First-principles data

Ba4As2Se in Fd-3m, No. 227
functional: r²SCAN+rVV10
bulk over shear modulus: 6.39
longitudinal sound speed: 2.86 km/s
transverse sound speed: 1.03 km/s
mean sound speed: 1.17 km/s
Debye temperature: 98 K
minimum lattice thermal conductivity: 0.22 W/(m K)

Y2Mg17 in R-3m, No. 166
functional: r²SCAN
remark: metallic, and in good metals electrons carry most of the heat
bulk over shear modulus: 1.32
longitudinal sound speed: 6.19 km/s
transverse sound speed: 3.80 km/s
mean sound speed: 4.19 km/s
Debye temperature: 433 K
minimum lattice thermal conductivity: 0.92 W/(m K)

Fe3InSn2 in P6/mmm, No. 191
functional: r²SCAN
remark: metallic, and in good metals electrons carry most of the heat
bulk over shear modulus: 1.65
longitudinal sound speed: 4.73 km/s
transverse sound speed: 2.74 km/s
mean sound speed: 3.04 km/s
Debye temperature: 344 K
minimum lattice thermal conductivity: 0.82 W/(m K)

ScPd9Zn2 in P4/mmm, No. 123
functional: r²SCAN
remark: metallic, and in good metals electrons carry most of the heat
bulk over shear modulus: 3.78
longitudinal sound speed: 4.61 km/s
transverse sound speed: 2.04 km/s
mean sound speed: 2.30 km/s
Debye temperature: 278 K
minimum lattice thermal conductivity: 0.80 W/(m K)

Sc7Al3 in Immm
functional: r²SCAN
remark: metallic, and in good metals electrons carry most of the heat
bulk over shear modulus: 1.61
longitudinal sound speed: 6.50 km/s
transverse sound speed: 3.79 km/s
mean sound speed: 4.21 km/s
Debye temperature: 450 K
minimum lattice thermal conductivity: 1.0 W/(m K)

SrPd3As in P4/nmm
functional: r²SCAN
remark: metallic, and in good metals electrons carry most of the heat
bulk over shear modulus: 2.74
longitudinal sound speed: 4.25 km/s
transverse sound speed: 2.11 km/s
mean sound speed: 2.36 km/s
Debye temperature: 261 K
minimum lattice thermal conductivity: 0.65 W/(m K)

ErOsB4 in Pbam
functional: r²SCAN
remark: metallic, and in good metals electrons carry most of the heat
bulk over shear modulus: 1.28
longitudinal sound speed: 6.81 km/s
transverse sound speed: 4.21 km/s
mean sound speed: 4.65 km/s
Debye temperature: 641 K
minimum lattice thermal conductivity: 1.8 W/(m K)

C14H13CoNO7 in P-1, No. 2
functional: r²SCAN+rVV10
bulk over shear modulus: 3.11
longitudinal sound speed: 3.90 km/s
transverse sound speed: 1.85 km/s
mean sound speed: 2.08 km/s
Debye temperature: 298 K
minimum lattice thermal conductivity: 0.98 W/(m K)